Calculated properties

r²SCAN+rVV10 predicts that the etch step F(g) → F (on the site's own Si), with none of the surface's bonds parted (the first reaction of F• near the Si-Si back bond of (*Si)3SiF) on mono-F-terminated Si(111), one F per top-layer Si (1.15 nm² surface cell) (remark: its electronic state is in doubt) has a d(Si–F) of the new bond in the product of 1.62 angstrom.
r²SCAN+rVV10 predicts that the etch step (*O)3Si(OH) + SF4(g) → (*O)3SiF + SF3(OH)(g) (SF4 replacing OH) on amorphous SiO2 surface bearing 4.1 OH per square nanometre (four-coordinate silicon site, initial bond distances to oxygen 1.59, 1.61, 1.64 and 1.65 Å, 1.45 nm² cell) (remark: one patch of a glass that a learned potential made; one site of one small amorphous model; the surface is metastable, as it has a lower form) has a d(Si–F) of the new bond in the product of 1.56 angstrom.
r²SCAN+rVV10 gives the etch step (*N)3Si(NH2) + HF(g) → (*N)3SiF + NH3(g) (HF replacing NH2, with a neighbouring group of the surface as the proton's relay) on amorphous Si3N4 with NH2 and NH surface densities of 4.3 and 4.3 nm⁻² (surface Si with pre-reaction bonds to N of 1.73, 1.73, 1.79 and 1.79 Å, of which the 1.73 Å one breaks, lateral cell area 1.16 nm²) (remark: its edge-sharing tetrahedra may be unusually reactive; one patch of a glass that a learned potential made; one site of one small amorphous model; the surface is metastable, as it has a lower form) a newly formed Si–F bond distance in the product state of 1.60 angstrom and a newly formed N–H bond distance in the product state of 1.01 angstrom.